First-principles data

Task: estimate the rev-vdW-DF2 result for an ordered monolayer of the phosphonic acid C6H2F5O3P (R-PO(OH)2 → RPO3H* + ½ H2, R = pentafluorophenyl) on adsorbate-free Mo(110) surface (2-molecule cell, 3.58 molecules/nm²) (remark: not checked against measurements).
Answer: per-molecule reaction energy ΔE_r (from the uncoated surface and gaseous reactant, ΔE_r < 0 favorable) -3.08 eV, areal reaction energy ΔE/A (uncoated surface and gas as reference, ΔE < 0 favorable) -11.0 eV/nm² and substrate work function before coating 4.82 eV

Task: estimate the optB88-vdW on rev-vdW-DF2 geometries result for an ordered monolayer of the thiol C18H38S (R-SH → RS* + H*, R = octadecyl, H* on a surface anion) on clean β-Ga2O3(010) (3-molecule cell, 4.37 molecules/nm²) (remark: not checked against measurements; the uncoated surface has a lower, rebuilt form).
Answer: per-molecule reaction energy ΔE_r (from the uncoated surface and gaseous reactant, ΔE_r < 0 favorable) -4.01 eV

Task: estimate the BEEF-vdW on rev-vdW-DF2 geometries result for an ordered monolayer of the carboxylic acid C9H18O2 (R-COOH → RCOO* + H*, R = octyl, H* on a surface anion) on clean (100) facet of MgO (2-molecule cell, 3.25 molecules/nm²) (remark: not checked against measurements).
Answer: per-molecule reaction energy ΔE_r (from the uncoated surface and gaseous reactant, ΔE_r < 0 favorable) -1.69 eV

Task: estimate the BEEF-vdW on rev-vdW-DF2 geometries result for an ordered monolayer of the sulfonic acid C18H38O3S (R-SO3H → RSO3* + ½ H2, R = octadecyl) on adsorbate-free Au(111) surface (2-molecule cell, 3.92 molecules/nm²) (remark: not checked against measurements; without the herringbone reconstruction).
Answer: per-molecule reaction energy ΔE_r (from the uncoated surface and gaseous reactant, ΔE_r < 0 favorable) -0.83 eV and substrate work function before coating 5.39 eV

Q: What does BEEF-vdW on rev-vdW-DF2 geometries give for an ordered monolayer of the amine C18H39N (R-NH2 → RNH2*, R = octadecyl) on adsorbate-free Ir(111) surface (1-molecule cell, 3.93 molecules/nm²) (remark: not checked against measurements; a thicker slab probably binds a little more strongly)?
A: The per-molecule reaction energy ΔE_r (from the uncoated surface and gaseous reactant, ΔE_r < 0 favorable) is -1.93 eV.

Q: What does r²SCAN+rVV10 on rev-vdW-DF2 geometries give for an ordered monolayer of the carboxylic acid C11H5F17O2 (R-COOH → RCOO* + ½ H2, R = 1H,1H,2H,2H-perfluorodecyl) on adsorbate-free Ni(111) surface (1-molecule cell, 2.4 molecules/nm²) (remark: not checked against measurements)?
A: The per-molecule reaction energy ΔE_r (from the uncoated surface and gaseous reactant, ΔE_r < 0 favorable) is -1.95 eV and the substrate work function before coating is 5.02 eV.

Task: estimate the BEEF-vdW on rev-vdW-DF2 geometries result for an ordered monolayer of the thiol C2H6S (R-SH → RS* + ½ H2, R = ethyl) on bare NiAl(110) (4.33 molecules per nm², 1 per cell) (remark: not checked against measurements).
Answer: per-molecule reaction energy ΔE_r (from the uncoated surface and gaseous reactant, ΔE_r < 0 favorable) -0.88 eV and substrate work function before coating 4.90 eV

Q: What does r²SCAN+rVV10 on rev-vdW-DF2 geometries give for an ordered monolayer of C6H6O (R-OH → RO* + H*, R = phenyl, H* on a surface anion) on WO3(001) (monoclinic, clean surface) (2-molecule cell, 3.69 molecules/nm²) (remark: not checked against measurements; protons moved, so the layer isn't quite the equation's product)?
A: The per-molecule reaction energy ΔE_r (from the uncoated surface and gaseous reactant, ΔE_r < 0 favorable) is -1.41 eV.

Q: What does rev-vdW-DF2 give for an ordered monolayer of the carboxylic acid C8H8O2 (R-COOH → RCOO* + ½ H2, R = benzyl) on adsorbate-free Pt(111) surface (2-molecule cell, 5 molecules/nm²) (remark: not checked against measurements)?
A: The per-molecule reaction energy ΔE_r (from the uncoated surface and gaseous reactant, ΔE_r < 0 favorable) is -0.53 eV, the areal reaction energy ΔE/A (uncoated surface and gas as reference, ΔE < 0 favorable) is -2.7 eV/nm² and the substrate work function before coating is 5.99 eV.

Q: What does BEEF-vdW on rev-vdW-DF2 geometries give for an ordered monolayer of the alkene C13H24 (Ge-H* + R-CH=CH2 → Ge-CH2CH2R*, R = undec-10-enyl) on hydrogen-terminated germanium (100) 2×1 surface with one hydrogen atom on every dimer atom (1-molecule cell, 3.13 molecules/nm²) (remark: not checked against measurements)?
A: The per-molecule reaction energy ΔE_r (from the uncoated surface and gaseous reactant, ΔE_r < 0 favorable) is -1.75 eV.

Q: What does BEEF-vdW on rev-vdW-DF2 geometries give for an ordered monolayer of the phosphonic acid C18H39O3P (R-PO(OH)2 → RPO3H* + ½ H2, R = octadecyl) on bare Rh(111) (4.6 molecules per nm², 2 per cell) (remark: not checked against measurements)?
A: The per-molecule reaction energy ΔE_r (from the uncoated surface and gaseous reactant, ΔE_r < 0 favorable) is -2.22 eV and the substrate work function before coating is 5.36 eV.

Q: What does r²SCAN+rVV10 on rev-vdW-DF2 geometries give for an ordered monolayer of the amine C4H11N (R-NH2 → RNH2*, R = butyl) on bare tetragonal W2N(001), of the β-Mo2N type (3.64 molecules per nm², 2 per cell) (remark: not checked against measurements; the uncoated surface has a lower, rebuilt form)?
A: The per-molecule reaction energy ΔE_r (from the uncoated surface and gaseous reactant, ΔE_r < 0 favorable) is -1.71 eV.

Task: estimate the rev-vdW-DF2 result for an ordered monolayer of the phosphonic acid C6H2F5O3P (R-PO(OH)2 → RPO3H* + ½ H2, R = pentafluorophenyl) on bare RuAl(110) (3.99 molecules per nm², 2 per cell) (remark: not checked against measurements; r2SCAN+rVV10's magnetism here may be an artefact).
Answer: per-molecule reaction energy ΔE_r (from the uncoated surface and gaseous reactant, ΔE_r < 0 favorable) -2.34 eV, areal reaction energy ΔE/A (uncoated surface and gas as reference, ΔE < 0 favorable) -9.3 eV/nm² and substrate work function before coating 4.95 eV

Q: What does BEEF-vdW on rev-vdW-DF2 geometries give for an ordered monolayer of the phosphonic acid C12H24F3O3P (R-PO(OH)2 → RPO3H* + ½ H2, R = 12,12,12-trifluorododecyl) on adsorbate-free Ag(111) surface (1-molecule cell, 3.47 molecules/nm²) (remark: not checked against measurements)?
A: The per-molecule reaction energy ΔE_r (from the uncoated surface and gaseous reactant, ΔE_r < 0 favorable) is -1.63 eV and the substrate work function before coating is 4.68 eV.

Task: estimate the rev-vdW-DF2 result for an ordered monolayer of the carboxylic acid C13H26O2 (R-COOH → RCOO* + ½ H2, R = dodecyl) on bare θ-TaN(0001), ending in Ta (3.84 molecules per nm², 2 per cell) (remark: not checked against measurements; the uncoated surface has a lower, rebuilt form; a carboxylate has bent over, and binds through its carbon too).
Answer: per-molecule reaction energy ΔE_r (from the uncoated surface and gaseous reactant, ΔE_r < 0 favorable) -4.17 eV and areal reaction energy ΔE/A (uncoated surface and gas as reference, ΔE < 0 favorable) -16.0 eV/nm²

Task: estimate the optB88-vdW on rev-vdW-DF2 geometries result for an ordered monolayer of the alcohol C10H5F17O (R-OH → RO* + ½ H2, R = 1H,1H,2H,2H-perfluorodecyl) on adsorbate-free Cu(100) surface (1-molecule cell, 2.63 molecules/nm²) (remark: not checked against measurements).
Answer: per-molecule reaction energy ΔE_r (from the uncoated surface and gaseous reactant, ΔE_r < 0 favorable) -1.58 eV

Q: What does BEEF-vdW on rev-vdW-DF2 geometries give for an ordered monolayer of the thiol C6HF5S (R-SH → RS* + H*, R = pentafluorophenyl, H* on a surface anion) on bare (101) surface of anatase TiO2 (2-molecule cell, 2.07 molecules/nm²) (remark: not checked against measurements)?
A: The per-molecule reaction energy ΔE_r (from the uncoated surface and gaseous reactant, ΔE_r < 0 favorable) is -0.68 eV.

Task: estimate the r²SCAN+rVV10 on rev-vdW-DF2 geometries result for an ordered monolayer of the alcohol C10H5F17O (R-OH → RO* + ½ H2, R = 1H,1H,2H,2H-perfluorodecyl) on adsorbate-free Al(111) surface (1-molecule cell, 3.63 molecules/nm²) (remark: not checked against measurements; a thicker slab binds a little more weakly).
Answer: per-molecule reaction energy ΔE_r (from the uncoated surface and gaseous reactant, ΔE_r < 0 favorable) -1.85 eV

Q: What does r²SCAN+rVV10 on rev-vdW-DF2 geometries give for an ordered monolayer of the sulfonic acid C12H26O3S (R-SO3H → RSO3* + H*, R = dodecyl, H* on a surface anion) on bare tetragonal SrTiO3(001), TiO2-ended (4.95 molecules per nm², 3 per cell) (remark: not checked against measurements)?
A: The per-molecule reaction energy ΔE_r (from the uncoated surface and gaseous reactant, ΔE_r < 0 favorable) is -3.25 eV.

Task: estimate the r²SCAN+rVV10 on rev-vdW-DF2 geometries result for an ordered monolayer of the phosphonic acid C10H6F17O3P (R-PO(OH)2 → RPO3H* + H*, R = 1H,1H,2H,2H-perfluorodecyl, H* on a surface anion) on clean (10-10) facet of GaN (1-molecule cell, 3.04 molecules/nm²) (remark: not checked against measurements; protons moved, so the layer isn't quite the equation's product).
Answer: per-molecule reaction energy ΔE_r (from the uncoated surface and gaseous reactant, ΔE_r < 0 favorable) -6.39 eV

Task: estimate the rev-vdW-DF2 result for an ordered monolayer of the amine C4H11N (R-NH2 → RNH2*, R = butyl) on clean (100) facet of TiN (1-molecule cell, 3.74 molecules/nm²) (remark: not checked against measurements).
Answer: per-molecule reaction energy ΔE_r (from the uncoated surface and gaseous reactant, ΔE_r < 0 favorable) -1.11 eV, areal reaction energy ΔE/A (uncoated surface and gas as reference, ΔE < 0 favorable) -4.2 eV/nm² and substrate work function before coating 3.20 eV

Task: estimate the BEEF-vdW on rev-vdW-DF2 geometries result for an ordered monolayer of the carboxylic acid C11H5F17O2 (R-COOH → RCOO* + ½ H2, R = 1H,1H,2H,2H-perfluorodecyl) on adsorbate-free Pd(111) surface (1-molecule cell, 3.05 molecules/nm²) (remark: not checked against measurements; r2SCAN+rVV10's magnetism here may be an artefact).
Answer: per-molecule reaction energy ΔE_r (from the uncoated surface and gaseous reactant, ΔE_r < 0 favorable) -0.73 eV and substrate work function before coating 5.48 eV

Task: estimate the BEEF-vdW on rev-vdW-DF2 geometries result for an ordered monolayer of the carboxylic acid C13H26O2 (R-COOH → RCOO* + ½ H2, R = dodecyl) on adsorbate-free Re(0001) surface (1-molecule cell, 3.81 molecules/nm²) (remark: not checked against measurements).
Answer: per-molecule reaction energy ΔE_r (from the uncoated surface and gaseous reactant, ΔE_r < 0 favorable) -1.86 eV and substrate work function before coating 5.24 eV

Task: estimate the BEEF-vdW on rev-vdW-DF2 geometries result for an ordered monolayer of the sulfonic acid C6H6O3S (R-SO3H → RSO3* + H*, R = phenyl, H* on a surface anion) on pristine (110) surface of rutile SnO2 (2-molecule cell, 4.66 molecules/nm²) (remark: not checked against measurements; sensitive to the slab's thickness; not every molecule is bonded to the surface).
Answer: per-molecule reaction energy ΔE_r (from the uncoated surface and gaseous reactant, ΔE_r < 0 favorable) -1.72 eV